## CdTe, Na–In defect pair (Na_Cd–In_Cd), charge 0, atom: Te with 1 In at 2.78 Å, 2 Cd at 2.85 Å and 1 Na at 2.98 Å, 2.8 Å from the defect
r²SCAN ΔSCF results
remark: such values missed their lab check, which had only other elements
Te 3d XPS chemical shift relative to the defect-free host: -0.01 eV
initial-state component of the tellurium 3d XPS chemical shift, referenced to the defect-free host: -0.07 eV
final-state relaxation contribution to the Te 3d BE shift from the perfect-lattice value: 0.06 eV